We ran r²SCAN+U on F6Rb3V in C2/m and found that its nearest-neighbour bond length d(V–F) is 1.95 angstrom and its nearest-neighbour bond length d(Rb–F) is 2.68 angstrom.